First-principles data

Crystal & Space group & Functional & Calculated band gap [eV] \\
\hline
Mn$_2$HgGe (manganese mercury germanide) & Pmmm & GGA-PBEsol & 0.00 \\